Computed values

coincidence interface of tetragonal MoSi2(110) with Ru(0001), 7:19 coincidence cell, rotation angle 4.2°, Ru strained by 1.6% and 1.3% | r²SCAN (remark: an idealized interface) | r_min(Mo–Ru) across the interface 2.49 Å | r_min(Si–Ru) across the interface 2.32 Å